Computed values

| Compound | Space group | Case | Theory | Result |
|---|---|---|---|---|
| AlScN2 | R-3m | - | DFT (r2SCAN) | calculated band gap 1.2 eV |
| GeSb2S4 | R3m | Sn-on-Sb substitution (Sn_Sb) (site 1 of 2), 1 in 8 | DFT (LDA) | substitution energy -0.5 eV |